1. hexagonal BN (space group P6₃/mmc), layered hexagonal polymorph, sheared along [1̄21̄0] on (101̄0) planes, other stresses relaxed: r²SCAN+rVV10 (remark: past the first instability in r2SCAN+rVV10) length of the most stretched B–N bond at 24.5% shear strain 1.557 angstrom, length of the most stretched B–N bond at 28% shear strain 1.577 angstrom, length of the most stretched B–N bond at 31.5% shear strain 1.600 angstrom, length of the most stretched B–N bond at 35% shear strain 1.625 angstrom, length of the most stretched B–N bond at 38.5% shear strain 1.658 angstrom, length of the most stretched B–N bond at 42% shear strain 1.686 angstrom